First-principles data

DFT-r2SCAN predicts that Na2CeTiS4 (sodium cerium titanium sulfide) (space group P2/m) has a ρλ product along the least favorable axis of 498 ×10⁻¹⁶ Ω m² and a spin polarization P of the electric current of 100 %.

DFT-r2SCAN gives intermetallic Sc4Zr (space group Cmmm) a ρλ product along the least favorable axis of 45.0 ×10⁻¹⁶ Ω m².

DFT-r2SCAN gives Ce5P4S (space group Immm) a ρλ product along the least favorable axis of 44.5 ×10⁻¹⁶ Ω m² and a spin polarization P of the electric current of -38 %.

DFT-r2SCAN predicts that Y4Rh4Ga (space group C2/m) has a ρλ product along the least favorable axis of 42.0 ×10⁻¹⁶ Ω m².

DFT-r2SCAN predicts that SrCu4As3 (strontium copper arsenide) (space group P4/mmm) has a ρλ product along the least favorable axis of 20.1 ×10⁻¹⁶ Ω m².

DFT-r2SCAN predicts that intermetallic Co3Zn5 (space group Fmmm) has a ρλ product along the least favorable axis of 28.7 ×10⁻¹⁶ Ω m².

DFT-r2SCAN gives intermetallic ScMg2Au2 (space group Pmmn) a ρλ product along the least favorable axis of 19.1 ×10⁻¹⁶ Ω m².

DFT-r2SCAN gives Hf2CoCuGe2 (hafnium cobalt copper germanide) (space group P3m1) a ρλ product along the least favorable axis of 204 ×10⁻¹⁶ Ω m².

DFT-r2SCAN gives intermetallic Sc3Cu8In (space group P3m1) a ρλ product along the least favorable axis of 21.5 ×10⁻¹⁶ Ω m².

DFT-r2SCAN predicts that ThPa3O8 (thorium protactinium oxide) (space group R-3m) has a ρλ product along the least favorable axis of 432 ×10⁻¹⁶ Ω m² and a spin polarization P of the electric current of 100 %.

DFT-r2SCAN gives ordered Ba0.5Ca0.5AgIn (space group P-3m1) a ρλ product along the least favorable axis of 39.1 ×10⁻¹⁶ Ω m².

DFT-r2SCAN gives Y4CuSe2S (space group P2/m) a ρλ product along the least favorable axis of 30.0 ×10⁻¹⁶ Ω m².

DFT-r2SCAN predicts that Hf3NiPd2Ga3 (space group P-6) has a ρλ product along the least favorable axis of 350 ×10⁻¹⁶ Ω m².

DFT-r2SCAN predicts that intermetallic Ni2Cu2Zn (space group C2/m) has a ρλ product along the least favorable axis of 8.23 ×10⁻¹⁶ Ω m².

DFT-r2SCAN predicts that intermetallic Pd8Zn (space group I4/mmm) has a ρλ product along the least favorable axis of 7.33 ×10⁻¹⁶ Ω m².

DFT-r2SCAN gives intermetallic BaZnIn2Sn (space group Imm2) a ρλ product along the least favorable axis of 57.2 ×10⁻¹⁶ Ω m².

DFT-r2SCAN predicts that intermetallic La4Ni3Au (space group Pmm2) has a ρλ product along the least favorable axis of 19.2 ×10⁻¹⁶ Ω m².

DFT-r2SCAN gives intermetallic YScNi2 (space group P4/mmm) a ρλ product along the least favorable axis of 8.74 ×10⁻¹⁶ Ω m².

r²SCAN+rVV10 predicts that YIn2GeTe4 (space group P2/m) has a ρλ product along the least favorable axis of 56.0 ×10⁻¹⁶ Ω m².

DFT-r2SCAN predicts that intermetallic CrIrPt2 (space group P4/mmm) has a ρλ product along the least favorable axis of 6.62 ×10⁻¹⁶ Ω m² and a spin polarization P of the electric current of 30 %.

DFT-r2SCAN predicts that intermetallic Ce3Ru4Al12 (space group P63/mmc) has a ρλ product along the least favorable axis of 113 ×10⁻¹⁶ Ω m².

DFT-r2SCAN gives NdCuSi (neodymium copper silicide) (space group P63/mmc) a ρλ product along the least favorable axis of 68.1 ×10⁻¹⁶ Ω m².

DFT-r2SCAN predicts that Zr2FeSi2 (zirconium iron silicide) (space group Immm) has a ρλ product along the least favorable axis of 22.2 ×10⁻¹⁶ Ω m².

r²SCAN+U gives SrCoO3 (strontium cobaltite) (space group Cmc21) a ρλ product along the least favorable axis of 121 ×10⁻¹⁶ Ω m² and a spin polarization P of the electric current of 99 %.

DFT-r2SCAN predicts that Ni3InGe2 (space group P6/mmm) has a ρλ product along the least favorable axis of 26.7 ×10⁻¹⁶ Ω m².

DFT-r2SCAN gives Mg5Rh6Te (magnesium rhodium telluride) (space group Cmmm) a ρλ product along the least favorable axis of 22.0 ×10⁻¹⁶ Ω m².

DFT-r2SCAN predicts that La2RhPtZn4 (space group Amm2) has a ρλ product along the least favorable axis of 24.6 ×10⁻¹⁶ Ω m².

DFT-r2SCAN gives FeRh4Pt (space group P4/mmm) a ρλ product along the least favorable axis of 12.7 ×10⁻¹⁶ Ω m².

DFT-r2SCAN predicts that YRh2Sb2 (yttrium rhodium antimonide) (space group P4/nmm) has a ρλ product along the least favorable axis of 21.4 ×10⁻¹⁶ Ω m² and a spin polarization P of the electric current of 9 %.

DFT-r2SCAN gives Y2Ir5InB2 (yttrium iridium indium boride) (space group P4/mbm) a ρλ product along the least favorable axis of 55.9 ×10⁻¹⁶ Ω m².

DFT-r2SCAN predicts that YZr2Ga6 (space group P6/mmm) has a ρλ product along the least favorable axis of 37.5 ×10⁻¹⁶ Ω m².

DFT-r2SCAN predicts that intermetallic SrAu6In4 (space group P-6) has a ρλ product along the least favorable axis of 17.9 ×10⁻¹⁶ Ω m².